Formula, Space group, Method, DOS near E_F (about ±0.2 eV) [states/eV per atom]
CoIr₅Si₃, I4̄m2, HSE12s, 0.336